DFT results

Task: estimate the r2SCAN ΔSCF result for an O atom (neighbours Ga at 1.83 Å (which has 4 O), Zn at 1.93 Å (4 O), Zn at 1.94 Å (4 O)) in amorphous In-Ga-Zn oxide (In:Ga:Zn = 1:1:4) (defect-free, quenched sample 5) (remark: not checked against measurements; a learned potential made the glass).
Answer: O 1s XPS binding energy shift vs. the mean over O atoms in the defect-free film -0.16 eV

Q: What does r2SCAN ΔSCF give for an O atom (neighbours Ga at 1.82 Å (which has 4 O), In at 2.08 Å (5 O), In at 2.11 Å (4 O); 2.57 Å from the defect) at an O vacancy (charge 0; the missing O was bonded to 2 In and 1 Ga; nearest metals In at 1.3 Å, In at 1.9 Å, Ga at 2.6 Å, Zn at 3.1 Å and In at 3.9 Å) in a-InGaZnO (In:Ga:Zn = 4:1:1) (remark: not checked against measurements; a learned potential made the glass)?
A: The O 1s XPS binding energy shift vs. the mean over O atoms in the defect-free film is -0.05 eV.

Task: estimate the PBEsol ΔSCF on HSE06 geometries result for an O atom (bonded to 2 Si at 1.64 to 1.65 Å with an angle of 153°; 3.9 Å from the defect's centre; 0.3 Å into the Si from the interface) at a Si dangling bond (backed by three Si, a model of the Pb1 centre) with added S (charge 0; spin moment 1 μB; 0.3 Å into the Si from the interface) in a stack of SiO₂ film on the Si(001) substrate (remark: atoms' shifts narrowly missed their lab check; one small model of the interface; the mean of any spin-split line; includes this model's interface dipole).
Answer: O 1s chemical shift from the average binding energy in the bulk-like region of the amorphous SiO₂ in the absence of the defect -1.35 eV

Task: estimate the r2SCAN ΔSCF result for an O atom (neighbours Ga at 1.85 Å (which has 3 O), Ga at 1.92 Å (4 O), Ga at 2.05 Å (5 O); 2.36 Å from the defect) at an O vacancy holding one H (charge +1; as H on metal; the missing O was bonded to 3 Ga; nearest metals Ga at 1.7 Å, Ga at 2.1 Å, Ga at 2.2 Å, Ga at 3.4 Å and Ga at 3.6 Å) in non-crystalline In-Ga oxide of metal composition In:Ga = 1:5 (remark: not checked against measurements; a learned potential made the glass; the structure isn't a minimum in HSE06; without the cell's charged background, about 0.2 eV higher per unit of positive charge).
Answer: O 1s XPS binding energy shift vs. the mean over O atoms in the defect-free film 0.34 eV

Task: estimate the r2SCAN ΔSCF on HSE06 geometries result for an O atom (bonded to 1 Zn at 1.93 Å and 2 Hf at 2.00 to 2.16 Å; 3.5 Å from the defect's centre; 1.2 Å into the amorphous HfO2 from the interface) at an O vacancy (charge +2; 2.0 Å into the amorphous InGaZn4O7 from the interface) in a stack of a-HfO₂-coated a-InGaZn₄O₇ (remark: atoms' shifts narrowly missed their lab check; one small model of the interface; includes a wider rearrangement of the stack; atoms move off their sites).
Answer: O 1s chemical shift from the average binding energy in the bulk-like region of the amorphous HfO₂ in the absence of the defect 0.48 eV

Task: estimate the PBEsol ΔSCF on r2SCAN+rVV10 geometries result for an O atom (bonded to H and C, and to Si of the surface) of intact adsorbed tBuOH on pristine CoSi₂(111) terminated by a complete Si–Co–Si triple layer (surface coverage 0.91 nm⁻²) (remark: not checked against measurements).
Answer: core-level O 1s binding-energy shift (relative to O bonded to H and C in gaseous tBuOH, after adding the adsorbate-free surface's work function) 0.33 eV

Task: estimate the HSE06 ΔSCF on r2SCAN geometries result for an O atom (neighbours Ga at 1.84 Å (which has 4 O), Ga at 1.89 Å (5 O), Ga at 1.95 Å (4 O); 3.61 Å from the defect) at an O vacancy with one H 3.6 Å away (charge -1; as H on metal; the missing O was bonded to 1 In and 2 Ga; the metals nearest to the vacant site are In at 1.5 Å, Ga at 1.7 Å, In at 2.5 Å, Ga at 3.0 Å and Ga at 3.3 Å) in non-crystalline In-Ga oxide of metal composition In:Ga = 1:2 (remark: not checked against measurements; a learned potential made the glass; metals trap two of the electrons, and in HSE06 such forms are almost never as stable as charge +1; without the cell's charged background, about 0.2 eV higher per unit of positive charge).
Answer: O 1s XPS binding energy shift vs. the mean over O atoms in the defect-free film -0.17 eV

Task: estimate the r2SCAN ΔSCF result for the point defect Be_Zr in monoclinic ZrO₂ in P2₁/c (charge 0, atom: O with 1 O at 1.48 Å and 1 Zr at 2.15 Å, 1.9 Å from the defect) (remark: such values missed their lab check; metastable, as the same atoms form a lower defect).
Answer: O 1s BE shift referenced to the same crystallographic site in the pristine host 1.62 eV, O 1s core-level binding energy shift relative to the average over O sites in the perfect crystal 1.40 eV, initial-state contribution to the O 1s core-level shift relative to the same site in the perfect crystal 1.45 eV and ΔEB(O 1s) due to final-state effects (vs. the same site in the pristine host) 0.17 eV

Task: estimate the HSE06 ΔSCF on r2SCAN geometries result for an O atom (of a hydroxyl; neighbours Zn at 1.99 Å (which has 3 O), In at 2.17 Å (6 O), In at 2.30 Å (6 O); H at 1.025 Å; 1.03 Å from the defect) at interstitial H (charge -1; as a hydroxyl; nearest metals Zn at 2.3 Å, Zn at 2.5 Å, In at 2.6 Å, In at 2.6 Å and In at 2.8 Å) in non-crystalline In-Zn oxide of metal composition In:Zn = 1:2 (remark: a learned potential made the glass; it may ionize in a larger cell; metals trap two of the electrons, and in HSE06 such forms are almost never as stable as charge +1; includes a lasting rearrangement of the glass; without the cell's charged background, about 0.2 eV higher per unit of positive charge).
Answer: O 1s XPS binding energy shift vs. the mean over O atoms in the defect-free film 1.15 eV

Q: What does r2SCAN ΔSCF give for an O atom (neighbours In at 2.09 Å (which has 6 O), In at 2.21 Å (5 O), In at 2.22 Å (6 O), Zn at 2.37 Å (5 O); 2.62 Å from the defect) at an O vacancy with one H 2.2 Å away (charge -1; as H on metal; the missing O was bonded to 2 In and 1 Zn; the metals nearest to the vacant site are In at 1.6 Å, Zn at 1.7 Å, In at 2.4 Å, Ga at 3.3 Å and In at 3.5 Å) in a-InGaZnO (In:Ga:Zn = 3:1:1) (remark: not checked against measurements; a learned potential made the glass; it may ionize in a larger cell; metals trap two of the electrons, and in HSE06 such forms are almost never as stable as charge +1; without the cell's charged background, about 0.2 eV higher per unit of positive charge)?
A: The O 1s XPS binding energy shift vs. the mean over O atoms in the defect-free film is -0.64 eV.

Task: estimate the PBEsol ΔSCF on r2SCAN geometries result for an added O atom (bonded to 5 Ti at 2.12 to 2.29 Å; in the electrode's outer plane) at O on N's site (in the electrode's outer plane) in a stack of TiN(001)/amorphous SiO₂/TiN(001) with an excess of 1.7 O atoms nm⁻² (remark: atoms' shifts narrowly missed their lab check; one small model of the interface; the shift's zero is unsure by a few tenths of an eV).
Answer: O 1s binding energy minus its average over sites 3 to 5.5 Å from the metal in amorphous SiO₂ without the defect -1.85 eV, frozen-orbital (initial-state) contribution to the O 1s BE shift relative to the mean line of defect-free amorphous SiO₂ at 3–5.5 Å from the metal 0.40 eV and core-hole screening contribution to the O 1s binding energy shift, referenced to the average over sites 3–5.5 Å from the metal in defect-free a-SiO₂ -2.25 eV

Q: What does PBEsol ΔSCF on r2SCAN+rVV10 geometries give for a surface O atom (bonded to H and 2 La, and to Hf of the adsorbate; 0.2 Å above the adsorbate-free surface's top heavy atom) beside the adsorbed product of the step O-Hf(NEtMe)3* + H2O → O-Hf(NEtMe)2(OH)* + HNEtMe (earlier: Hf(NEtMe)4 binds at O-H and loses NEtMe as HNEtMe) on hydroxylated hexagonal La2O3(0001), with 10.0 OH per nm² (coverage 0.83 per nm²) (remark: its lab check passed, but had no case like this; one of several forms of this termination; the surface is metastable, as it has a lower form; the substrate's O line converged slowly; the product may have lower forms; a little less sure, as it converged slowly)?
A: The O 1s core-level shift with respect to the substrate line is 2.72 eV.

Task: estimate the HSE06 ΔSCF on r2SCAN geometries result for an O atom (neighbours In at 2.04 Å (which has 5 O), In at 2.10 Å (6 O), In at 2.11 Å (6 O)) in non-crystalline In-Ga oxide of metal composition In:Ga = 1:1 (defect-free, melt-quenched sample 5) (remark: not checked against measurements; a learned potential made the glass).
Answer: O 1s XPS binding energy shift vs. the mean over O atoms in the defect-free film -1.26 eV

Q: What does r2SCAN ΔSCF on r2SCAN+rVV10 geometries give for an O atom (bonded to H and P; donating an H bond to O; O-P 1.57 Å) of intact adsorbed BuPO3H2 on (001)-oriented anatase TiO₂ after surface hydroxylation (4.7 × 10¹⁴ terminal OH groups/cm²) (surface coverage 0.78 nm⁻²) (remark: not checked against measurements; the real surface's full reconstruction is left out)?
A: The core-level O 1s binding-energy shift (relative to O bonded to H and P in gaseous BuPO3H2) is -0.96 eV, the initial-state part of the O 1s shift (relative to O bonded to H and P in gaseous BuPO3H2) is 0.62 eV and the final-state (screening) part of the O 1s shift (relative to O bonded to H and P in gaseous BuPO3H2) is -1.58 eV.

Q: What does PBEsol ΔSCF on r2SCAN geometries give for the Oᵢ–Zr_Ga center in β-Ga₂O₃ in C2/m (charge -1, on the Ga site with 6 O at 1.94 to 2.07 Å, atom: O with 2 Ga at 1.91 to 1.92 Å, 1 Zr at 2.04 Å and 4 O at 2.29 to 2.46 Å, part of the defect) (remark: such values missed their lab check)?
A: The O 1s core-level binding energy shift relative to the average over O sites in the perfect crystal is -2.07 eV.

Q: What does PBEsol ΔSCF on HSE06 geometries give for an O atom (bonded to 1 Si at 1.63 Å, 1 Zr at 2.05 Å and 1 Hf at 2.77 Å; 4.1 Å from the defect's centre; at the interface) at an O vacancy with added 2 H (charge 0; 0.3 Å into the amorphous SiO2 from the interface) in a stack of (100)-oriented orthorhombic Hf₀.₅Zr₀.₅O₂ on amorphous SiO₂ (remark: atoms' shifts narrowly missed their lab check; one small model of the interface; the alloy is an ordered stand-in; atoms move off their sites)?
A: The ΔEB(O 1s) relative to the same atom in the defect-free system is -0.04 eV, the contribution of initial-state effects to the oxygen 1s XPS shift compared with the same atom without the defect is 0.00 eV and the final-state contribution to the O 1s core-level shift relative to the same atom without the defect is -0.04 eV.

Q: What does PBEsol ΔSCF on r2SCAN+rVV10 geometries give for an O atom (in CH3O2; bonded to C, and to Si of the surface) of reacted HCOOH (turned into CH3O2 (with H from the slab, on Si)) on Si(110) surface with each outermost Si atom capped by one H atom (surface coverage 0.80 nm⁻²) (remark: not checked against measurements; other products may be lower)?
A: The O 1s BE shift (reference: O attached to C in HCOOH vapor) is -2.48 eV.

Task: estimate the r2SCAN ΔSCF result for the Cuᵢ–Sc_Hf center in monoclinic HfO₂ in P2₁/c (charge 0, atom: O with 1 Cu at 2.05 Å, 3 Hf at 2.18 to 2.28 Å and 1 Sc at 2.28 Å, 2.0 Å from the defect) (remark: such values missed their lab check).
Answer: O 1s BE shift referenced to the same crystallographic site in the pristine host 0.06 eV, O 1s core-level binding energy shift relative to the average over O sites in the perfect crystal 0.30 eV, initial-state contribution to the O 1s core-level shift relative to the same site in the perfect crystal 0.23 eV and ΔEB(O 1s) due to final-state effects (vs. the same site in the pristine host) -0.17 eV

Q: What does PBEsol ΔSCF on r2SCAN geometries give for the Sb_Ge–Al_Ge center in rutile GeO₂ (charge 0, atom: O with 1 Ge at 1.89 Å, 1 Al at 1.90 Å and 1 Sb at 1.93 Å, 1.9 Å from the defect) (remark: such values missed their lab check)?
A: The O 1s core-level shift (CLS) referenced to the ideal bulk crystal is -0.01 eV.

Q: What does LAK ΔSCF on r2SCAN geometries give for an O atom (of a hydroxyl; neighbours In at 2.16 Å (which has 6 O), In at 2.27 Å (6 O), In at 2.32 Å (6 O); H at 0.991 Å; 0.99 Å from the defect) at interstitial H (charge -1; as a hydroxyl; nearest metals In at 2.5 Å, In at 2.7 Å, In at 2.7 Å, In at 2.7 Å and In at 2.8 Å) in non-crystalline In-Ga oxide of metal composition In:Ga = 2:1 (remark: a learned potential made the glass; metals trap two of the electrons, and in HSE06 such forms are almost never as stable as charge +1; includes a lasting rearrangement of the glass; without the cell's charged background, about 0.2 eV higher per unit of positive charge)?
A: The O 1s XPS binding energy shift vs. the mean over O atoms in the defect-free film is 1.37 eV.

Task: estimate the HSE06 ΔSCF on r2SCAN+rVV10 geometries result for an O atom (in C3H9O4Si; bonded to C and Si; accepting an H bond from O) of the adsorbed product of the step O-SiHMe(OEt)* + O3 → O-SiMe(OEt)(OOOH)* (earlier: SiHMe(OEt)2 binds at O-H and loses OEt as EtOH) on silanol-terminated SiO₂ (α-cristobalite, (101) face) with 4.9 single ≡Si–OH sites per nm² (surface coverage 0.61 nm⁻²) (remark: not checked against measurements; the product may have lower forms).
Answer: core-level O 1s binding-energy shift (relative to O bonded to C and Si in gaseous SiHMe(OEt)2) 0.65 eV

Task: estimate the HSE06 ΔSCF result for an O atom (bonded to 4 La at 2.35 to 2.54 Å; 2.4 Å from the defect's centre; 3.1 Å into the amorphous La2O3 from the interface) at an O vacancy (charge +2; 3.5 Å into the amorphous La2O3 from the interface) in a stack of a-La₂O₃-coated a-HfO₂ (remark: atoms' shifts narrowly missed their lab check; one small model of the interface; includes a wider rearrangement of the stack).
Answer: ΔEB(O 1s) relative to the same atom in the defect-free system 0.11 eV

Task: estimate the HSE06 ΔSCF result for an O atom (bonded to 1 H at 0.96 Å and 3 Ga at 1.98 to 2.14 Å; bonded to the added H; 1.3 Å into the β-Ga2O3 from the interface) at interstitial H (charge +1; 0.3 Å into the β-Ga2O3 from the interface) in a stack of a-SiO₂/(-201) β-Ga₂O₃ heterostructure (remark: atoms' shifts narrowly missed their lab check; one small model of the interface; a lower structure may be missing).
Answer: ΔEB(O 1s) relative to the mean line in defect-free β-Ga₂O₃ 2.17 eV

Task: estimate the r2SCAN ΔSCF on HSE06+D3(BJ) geometries result for an O atom (bonded to 3 Hf at 2.15 to 2.31 Å; 0.0 Å from the defect's centre; 2.0 Å into the amorphous HfO2 from the interface) at an O dangling bond (backed by three Hf) (charge -1; 2.0 Å into the amorphous HfO2 from the interface) in a stack of amorphous HfO2 on monolayer MoS2 (remark: atoms' shifts narrowly missed their lab check; one small model of the interface).
Answer: O 1s chemical shift from the average binding energy in the bulk-like region of the amorphous HfO₂ in the absence of the defect -0.67 eV

Q: What does LAK ΔSCF on r2SCAN geometries give for an O atom (neighbours Ga at 1.82 Å (which has 4 O), Ga at 1.88 Å (4 O), Zn at 1.99 Å (4 O)) in amorphous Ga-Zn oxide (Ga:Zn = 5:1) (defect-free, quenched sample 3) (remark: not checked against measurements; a learned potential made the glass)?
A: The O 1s XPS binding energy shift vs. the mean over O atoms in the defect-free film is 0.52 eV.

Task: estimate the HSE06 ΔSCF result for an O atom (bonded to 1 Al at 1.91 Å, 1 Zn at 2.05 Å and 2 In at 2.17 to 2.28 Å; 2.5 Å from the defect's centre; 0.5 Å into the amorphous InGaZn4O7 from the interface) at interstitial O (charge -2; 0.6 Å into the amorphous Al2O3 from the interface) in a stack of a-Al₂O₃-coated a-InGaZn₄O₇ (remark: atoms' shifts narrowly missed their lab check; one small model of the interface; includes a wider rearrangement of the stack).
Answer: ΔEB(O 1s) relative to the same atom in the defect-free system -0.61 eV

Q: What does PBEsol ΔSCF on HSE06 geometries give for an O atom (bonded to 1 H at 1.00 Å and 2 Al at 1.85 to 1.92 Å; bonded to the added H; 2.6 Å into the amorphous Al2O3 from the interface) at an O vacancy with added 2 H (charge +2; 1.8 Å into the amorphous Al2O3 from the interface) in a stack of a-Al₂O₃-coated a-SiO₂ (remark: atoms' shifts narrowly missed their lab check; one small model of the interface; includes a wider rearrangement of the stack)?
A: The O 1s chemical shift from the average binding energy in the bulk-like region of the amorphous Al₂O₃ in the absence of the defect is 2.02 eV, the O 1s core-level shift in the initial-state approximation, relative to the average for atoms inside the amorphous Al₂O₃ in the absence of the defect is 1.88 eV and the core-hole screening part of the oxygen 1s XPS peak shift from the mean position inside the defect-free amorphous Al₂O₃ layer is 0.14 eV.

Q: What does r2SCAN ΔSCF give for an added O atom (bonded to 6 Ti at 2.13 to 2.25 Å; 1.2 Å into the electrode from the electrode's outer plane that the polarization points towards) at O on N's site (1.2 Å into the electrode from the electrode's outer plane that the polarization points towards) in a stack of orthorhombic Hf0.5Zr0.5O2 between TiN(111) electrodes (remark: atoms' shifts narrowly missed their lab check; one small model of the interface; the stack's own moments are left out; the shift's zero is unsure by a few tenths of an eV; includes this model's interface dipole)?
A: The chemical shift of the O 1s line relative to its mean in defect-free orthorhombic Hf₀.₅Zr₀.₅O₂ 3 to 5.5 Å from the metal is 0.24 eV.

Task: estimate the HSE06 ΔSCF on r2SCAN geometries result for an O atom (neighbours Zn at 1.88 Å (which has 3 O), Ga at 1.94 Å (4 O), Zn at 2.13 Å (5 O), Zn at 2.15 Å (4 O); 2.12 Å from the defect) at an O vacancy (charge +2; the missing O was bonded to 4 Zn; nearest metals Zn at 1.9 Å, Zn at 2.0 Å, Zn at 2.3 Å, Zn at 2.4 Å and Ga at 2.9 Å) in non-crystalline Ga-Zn oxide of metal composition Ga:Zn = 1:5 (remark: not checked against measurements; a learned potential made the glass; without the cell's charged background, about 0.2 eV higher per unit of positive charge).
Answer: O 1s XPS binding energy shift vs. the mean over O atoms in the defect-free film 0.61 eV

Q: What does HSE06 ΔSCF on r2SCAN geometries give for an O atom (neighbours Ga at 1.85 Å (which has 4 O), Ga at 1.94 Å (4 O), In at 2.14 Å (5 O)) in a-InGaZnO (In:Ga:Zn = 1:4:1) (defect-free, melt-quenched sample 6) (remark: not checked against measurements; a learned potential made the glass)?
A: The O 1s XPS binding energy shift vs. the mean over O atoms in the defect-free film is 0.79 eV.

Q: What does r2SCAN ΔSCF give for the V_O–Ta_Hf center in ordered Hf₀.₅Zr₀.₅O₂ in Pc (polar orthorhombic phase, Hf and Zr in alternate (001) planes, charge -3, on the O site with 2 Zr at 2.04 to 2.16 Å and 1 Hf at 2.13 Å, atom: O with 1 Ta at 2.07 Å, 1 Zr at 2.08 Å and 1 Hf at 2.11 Å, 2.1 Å from the defect) (remark: such values missed their lab check)?
A: The O 1s BE shift referenced to the same crystallographic site in the pristine host is -0.60 eV, the O 1s core-level binding energy shift relative to the average over O sites in the perfect crystal is -0.82 eV, the initial-state contribution to the O 1s core-level shift relative to the same site in the perfect crystal is -0.43 eV and the ΔEB(O 1s) due to final-state effects (vs. the same site in the pristine host) is -0.17 eV.

Task: estimate the HSE06 ΔSCF result for an O atom (bonded to 1 H at 1.00 Å, 1 C at 1.52 Å and 1 Si at 1.84 Å; bonded to the added H; 1.1 Å into the amorphous SiO2 from the interface) at interstitial H (charge +1; 1.3 Å into the amorphous SiO2 from the interface) in a stack of SiO₂ on a 4H-SiC(1-100) substrate (remark: atoms' shifts narrowly missed their lab check; one small model of the interface).
Answer: O 1s chemical shift from the average binding energy in the bulk-like region of the amorphous SiO₂ in the absence of the defect 2.75 eV